First-principles data

At the DFT-PBEsol level, SnZnCu2S2Te2 (Fmm2) (at 4 gigapascals) shows a lowest zone-centre optic mode frequency (negative when imaginary) of 41.60 cm⁻¹.
At the DFT (LDA) level, Rh2In3 (P-3m1) (-2.4% uniaxial strain along [0001]) shows a DOS within ~0.2 eV of EF of 0.639 states/eV per atom, a strain energy per atom of 7.867 meV atom⁻¹ and a stress along the uniaxial loading direction (positive for tension) of -5.884 GPa.
According to PET-OMat-S+D3(BJ) (machine-learned potential), the lanthanum yttrium selenide LaYSe3 (Pnma) has a lowest zone-centre optic mode frequency (negative when imaginary) of 23.03 cm⁻¹.
According to DFT (LDA), ZnBeGe2N4 (I-4) has a calculated minimum direct band gap of 2.509 eV.
According to B3LYP, GdSeF (P4/nmm) (in the GdSF lattice) has a net spin moment of 2.33 Bohr magnetons per atom.
According to HSEsol, Zr3Au3Cu2 (P-62m) has an atomic volume of 17.6 A^3/atom.
According to PET-OMat-S (machine-learned potential), BaSr2Mg intermetallic (Fm-3m) has an enthalpy of formation of 0.06 eV per atom.
According to MACE-MPA-0 (machine-learned potential), Ca2Pd2Li intermetallic (Immm) has an arithmetic mean of the Voigt and Reuss shear moduli of 23.23 GPa, a VRH Young's modulus of 59.99 GPa, a Poisson's ratio (Voigt–Reuss–Hill average) of 0.291, a longitudinal wave velocity of the polycrystalline aggregate of 4.181 km/s, a S-wave velocity of the polycrystalline material of 2.270 km/s and a Debye temperature (elastic) of 268.7 K.
At the vdW-DF2 level, SrLiNaSiO4 (I-4) shows an atomic volume of 12.7 A^3/atom.
According to DFT-HSE06, Ta4Nb2Mo intermetallic (Cmmm) has a bulk modulus of 205 GPa.
At the DFT-PBEsol level, Be2Mg2SeTe3 (R3m) shows an average electron effective mass of 0.37 mₑ.
According to SOGGA, copper(I) tetrabromoaluminate (CuAlBr4) (I-4) (remark: doubtful) has a direction-averaged hole mass mh (harmonic mean) of 3.106 mₑ.
At the DFT-PBEsol level, NiCo2Al3 intermetallic (P4/mmm) shows a DOS within ~0.2 eV of EF of 0.581 states/eV per atom.
According to DFT (LDA), CePdBi intermetallic (P6_3/mmc) has a DOS within ~0.2 eV of EF of 3.639 states/eV per atom, a spin polarization P close to the Fermi level of 88.01 % and a max. atomic spin moment ms of 0.827 μB.
At the DFT-PBEsol level, In3AlAs2Sb2 (Cmm2) (-1% uniaxial strain along [010]) shows a strain energy per atom of 0.631 meV atom⁻¹ and a stress along the uniaxial loading direction (positive for tension) of -0.635 GPa.
At the PET-OMat-S (machine-learned potential) level, the lithium indium ruthenium hydride LiInRuH6 (P312) shows an atomic volume of 10.0 A^3/atom.
At the DFT-HSE06 level, ZrIr2Zn intermetallic (Fm-3m) (in the ZrCu2Zn lattice) shows a calculated band gap Eg of 0.00 eV.
According to DFT-r2SCAN, the calcium aluminum selenide CaAl2Se4 (Cccm) has an atomic volume of 25.4 A^3/atom.
According to DFT-HSE06, Cd2Ge2As3P (C2) has an average electron effective mass of 0.05 mₑ.
According to DFT-HSE06, Ni3Au3Ag2 (Fmm2) (remark: doubtful: the cell isn't fully relaxed) has an atomic volume of 15.8 A^3/atom.
According to DFT-HSE06, Mo3Au2 intermetallic (I4/mmm) has a calculated band gap Eg of 0.00 eV.
According to DFT-PBEsol, the potassium hafnium tungsten oxide K2HfWO6 (Fm-3m) has an enthalpy of formation of -2.67 eV per atom.
According to DFT-PBEsol, the barium calcium iridium nitride BaCaIr2N2 (P-4m2) has a lowest zone-centre optic mode frequency (negative when imaginary) of 65.86 cm⁻¹, a phonon-induced electrical resistivity parallel to the basal plane at 300 K of 4.002 micro-ohm cm and an electron-phonon mass enhancement parameter λ of 0.161.
According to DFT-HSE06, ZnAu2Sn intermetallic (Fm-3m) has a calculated band gap Eg of 0.00 eV.